Simulation summary

| Crystal | Space group | Case | Method | Remark | Result |
|---|---|---|---|---|---|
| CdHg₂Zn₃O₆ | Cm, monoclinic | under biaxial strain of +3% in the (100) plane, other dimensions fixed | PBEsol | - | mean distance to the nearest neighbour 2.072 Å; shortest distance from Cd to its first shell of neighbours 2.191 Å; longest distance from Cd to its first shell of neighbours 2.239 Å |
| FePd | P6₃/mmc, hexagonal | - | MACE-MPA-0 (machine-learned potential) | without LO-TO splitting | highest zone-center phonon frequency 226 cm⁻¹ |
| tetragonal perovskite SrTaNO₂ | - | (100) in-plane biaxial strain of +3% | r²SCAN | - | hole mass (harmonic mean over directions) 0.381 m_e; energy relative to the unstrained cell 30.00 meV/atom; mean in-plane stress, positive in tension 11.75 GPa |
| NbAg | P4/nmm, tetragonal | (001) in-plane biaxial strain of +1% | MS2 | - | density of states within about 0.2 eV of the Fermi level 0.751 states/eV per atom; mean Fermi velocity 4.087 10⁵ m/s |